PW91 predicts that SnWO5 (I4mm) has a cell volume per atom of 19 Å^3/atom.

PET-OMat-S+D3(BJ) (machine-learned potential) gives GaAl2P3 (Imm2) a cell volume per atom of 20 Å^3/atom.

MACE-MPA-0 (machine-learned potential) gives huntite-type YGa3B4O12 (R32) a cell volume per atom of 10 Å^3/atom.

MACE-MPA-0 (machine-learned potential) predicts that Li2TaNbO6 (C2) (+1% [010] uniaxial strain) has a cell volume per atom of 13 Å^3/atom.